Computed values

| Formula | Space group | System | Method | Remark | Result |
|---|---|---|---|---|---|
| Ag2AuLu3Pd6 | C2/m, monoclinic | - | DFT-PBEsol | - | density of states within about 0.4 eV of the Fermi level 0.316 states/eV per atom; shear modulus (Hill average) 56.76 GPa; Young's modulus (Hill average) 150.8 GPa; highest zone-centre vibration of the computed cell 180.7 cm⁻¹; energy of mixing from LuPd2Ag and LuPd2Au in the P4/mmm structure -0.836 meV/atom; Poisson's ratio (Hill average) 0.329 |
| Ni2Pd2W | Cm, monoclinic | - | DFT (r2SCAN) | - | density of states within about 0.4 eV of the Fermi level 0.829 states/eV per atom; highest zone-centre vibration of the computed cell 241.6 cm⁻¹; energy of mixing from WPd4 and WNi4 in the I4/m structure 60.71 meV/atom |
| AlMoTaTi | Cmm2, orthorhombic | - | TPSS | - | density of states within about 0.4 eV of the Fermi level 0.566 states/eV per atom |
| BaMn2Sb2Sn2Sr | Amm2, orthorhombic | - | DFT (LDA) | - | density of states within about 0.4 eV of the Fermi level 0.775 states/eV per atom; spin polarisation near the Fermi level -32.33 %; largest spin moment on one atom 3.523 μB |
| BaMnSbSn | Cmcm, orthorhombic | - | HISS | - | density of states within about 0.4 eV of the Fermi level 0.252 states/eV per atom; spin polarisation near the Fermi level 3.84 %; largest spin moment on one atom 4.641 μB |
| Ba2GeMn4Pb3 | Amm2, orthorhombic | - | DFT-PBEsol | not the ground state | density of states within about 0.4 eV of the Fermi level 0.775 states/eV per atom; spin polarisation near the Fermi level -20.92 %; shear modulus (Hill average) 23.89 GPa; Young's modulus (Hill average) 60.99 GPa; highest zone-centre vibration of the computed cell 230.4 cm⁻¹; largest spin moment on one atom 3.539 μB |
| GeSn3Zr8 | I4mm, tetragonal | - | hybrid DFT (HSE06) | - | density of states within about 0.4 eV of the Fermi level 0.630 states/eV per atom; energy of mixing from Zr2Ge and Zr2Sn in the P4/nmm structure 15.62 meV/atom |
| CSi3 | Pmmn, orthorhombic | - | DFT (LDA) | - | density of states within about 0.4 eV of the Fermi level 0.122 states/eV per atom; highest zone-centre vibration of the computed cell 795.7 cm⁻¹ |
| Ti2Cd | Fmmm | - | LDA (VWN) | - | density of states within about 0.4 eV of the Fermi level 0.800 states/eV per atom |
| Mg3La2Cu | Pmm2 | - | hybrid DFT (HSE06) | - | density of states within about 0.4 eV of the Fermi level 0.683 states/eV per atom |
| CaLaGa2Si2 | P-3m1 | - | hybrid DFT (HSE06) | - | density of states within about 0.4 eV of the Fermi level 0.300 states/eV per atom |
| MgIn5O8 | F-43m | - | r2SCAN+D4 | - | density of states within about 0.4 eV of the Fermi level 0.077 states/eV per atom |
| AgGaSc | Cmcm, orthorhombic | - | DFT (r2SCAN) | - | density of states within about 0.4 eV of the Fermi level 0.627 states/eV per atom |
| In3Se2 | C2/m, monoclinic | - | DFT (LDA) | - | density of states within about 0.4 eV of the Fermi level 0.314 states/eV per atom |
| BC2GaK2 | C2/m, monoclinic | - | DFT (r2SCAN) | - | density of states within about 0.4 eV of the Fermi level 0.133 states/eV per atom; highest zone-centre vibration of the computed cell 963.5 cm⁻¹; energy of mixing from KBC and KGaC in the P63/mmc structure 114.6 meV/atom |
| AlGaSc6Si4 | C2/m, monoclinic | -1.6% (001) biaxial strain | vdW-DF2 | - | density of states within about 0.4 eV of the Fermi level 0.596 states/eV per atom; energy relative to the unstrained cell 7.095 meV/atom; mean in-plane stress, positive in tension -3.590 GPa |
| AlAuLa | Imm2, orthorhombic | - | rVV10 | - | density of states within about 0.4 eV of the Fermi level 0.661 states/eV per atom |
| L10 PtZn | P4/mmm, tetragonal | - | r2SCAN+SOC | - | density of states within about 0.4 eV of the Fermi level 0.211 states/eV per atom |
| Co3Sc2Ti | P2/m, monoclinic | - | vdW-DF | - | density of states within about 0.4 eV of the Fermi level 0.657 states/eV per atom; spin polarisation near the Fermi level 13.99 %; largest spin moment on one atom 0.544 μB |
| GaIn2S3Sc6 | C2/m, monoclinic | - | DFT-PBEsol | - | density of states within about 0.4 eV of the Fermi level 0.488 states/eV per atom; shear modulus (Hill average) 46.95 GPa; Young's modulus (Hill average) 118.7 GPa; highest zone-centre vibration of the computed cell 375.3 cm⁻¹; energy of mixing from Sc2InS and Sc2GaS in the R-3m structure 14.95 meV/atom; Poisson's ratio (Hill average) 0.265 |
| Ni2Si2Sr | I4/mmm, tetragonal | - | r2SCAN+rVV10 | - | density of states within about 0.4 eV of the Fermi level 0.568 states/eV per atom |
| CoInIrLu | Imm2, orthorhombic | - | rev-vdW-DF2 | - | density of states within about 0.4 eV of the Fermi level 0.526 states/eV per atom |
| MgMoS4 | P2/c | - | DFT (r2SCAN) | - | density of states within about 0.4 eV of the Fermi level 0.195 states/eV per atom |
| AlAs4Ga4InN2 | P1, triclinic | - | AM05 | - | density of states within about 0.4 eV of the Fermi level 0.055 states/eV per atom |